{"compound": "the gas-phase ligand exchange Rh(CH3)2Cl + Al(CH3)3 → Rh(CH3)3 + Al(CH3)2Cl", "method": "ωB97X-D3(BJ)", "length of the newly formed Rh–C bond in the first product [Å]": 1.97, "Mayer's bond order for the new rhodium-carbon bond in the first-listed product": 1.07, "charge on Rh in the first product from Hirshfeld population analysis [e]": 0.37, "Al-Cl bond length in the second product (bond formed by the reaction) [Å]": 2.11, "Mayer bond order of the new Al-Cl bond in the second product": 1.14, "Hirshfeld charge at the Al center of the second product [e]": 0.58}
{"compound": "transition state of the gas-phase protolysis Rh(EtCp)(cod) + HCl → Rh(cod)Cl + EtCpH", "system": "singlet path; EtCpH: 1-ethylcyclopentadiene, cod: 1,5-cyclooctadiene", "method": "ωB97X-D3(BJ)", "length of the Rh-C bond being cleaved [Å]": 2.21, "Mayer bond order of the breaking Rh–C bond": 1.75, "length of the H-Cl bond being cleaved [Å]": 1.85, "Mayer bond order of the breaking H–Cl bond": 0.33, "d(Rh–Cl) of the forming bond [Å]": 3.56, "Mayer bond index for the forming Rh-Cl bond": 0.13}
{"compound": "ligand-exchange pathway from Rh(CH2CHCH2)3 + Zn(C2H5)2 to Rh(CH2CHCH2)2(C2H5) + Zn(CH2CHCH2)(C2H5) in the gas phase", "method": "ωB97X-D3(BJ)", "Rh–C interatomic distance for the bond that reacts in the first reactant [Å]": 2.13, "Rh-C Mayer BO (reacting bond, reactant 1)": 1.77, "q_Hirshfeld(Rh) in the first reactant [e]": 0.39, "length of the zinc–carbon bond that reacts in the second reactant [Å]": 1.96, "Mayer bond order of the reacting Zn-C bond in the second reactant": 0.97, "Zn Hirshfeld charge (reactant 2) [e]": 0.48}
{"compound": "protonolysis reaction Rh(CH2CHCH2)3(g) + HBr(g) → Rh(CH2CHCH2)2Br(g) + CH3CHCH2(g)", "method": "ωB97X-D3(BJ)", "Rh–C interatomic distance for the bond that reacts in the first reactant [Å]": 2.13, "Rh-C Mayer BO (reacting bond, reactant 1)": 1.77, "q_Hirshfeld(Rh) in the first reactant [e]": 0.39, "length of the hydrogen–bromine bond that reacts in the second reactant [Å]": 1.42, "Mayer bond order of the reacting H-Br bond in the second reactant": 0.99}